First-principles data

Within GGA-PBEsol, a Ni dopant on a Fe site (Ni_Fe) in rhombohedral Nb2Fe3Co (R-3m) (1 in 12) (remark: doubtful) is found to have a net spin moment of the cell of 10.95 μB. A Mo dopant on an Al site (Mo_Al) in cubic AlSb (F-43m) (1 in 16) was studied in r2SCAN+D3(BJ)-ATM, where its net spin moment of the cell equals 1 μB and its largest spin moment on one atom equals 0.909 μB. Within DFT-LDA, a neutral Sn-site vacancy (V_Sn) (6-fold site) in rhombohedral Mn3Sn2S2 (R-3m) (28-atom cell) is found to have a net spin moment of the cell of 24 μB and a largest spin moment on one atom of 2.297 μB. Within HSE, a Cd dopant on a Li site (Cd_Li) in cubic LiMgN (F-43m) (1 in 16) (remark: doubtful) is found to have a net spin moment of the cell of 0.000 μB and a largest spin moment on one atom of 0.000 μB. A neutral Cr interstitial in CrAlSe3 (Cmc21) (30-atom cell) was studied in rVV10, where its net spin moment of the cell equals 24 μB and its largest spin moment on one atom equals 3.693 μB. Within GGA-PBEsol, a neutral Al-site vacancy (V_Al) (site 5 of 5) in monoclinic Ga2Al5P5As2 (Cm) (28-atom cell) (remark: doubtful) is found to have a net spin moment of the cell of 0.279 μB and a largest spin moment on one atom of 0.042 μB. A Bi dopant on a Sr site (Bi_Sr) in orthorhombic SrO2 (Cmcm) (1 in 12) was studied in optB86b-vdW, where its net spin moment of the cell equals 1 μB and its largest spin moment on one atom equals 0.261 μB. Within GGA-PBEsol, a neutral N-site vacancy (V_N) in orthorhombic CaMn2NAs (Cmcm) (30-atom cell) (remark: doubtful: the moment doesn't fit the electron count, so bands are partly filled on this k-mesh) is found to have a net spin moment of the cell of 0.547 μB and a largest spin moment on one atom of 3.059 μB.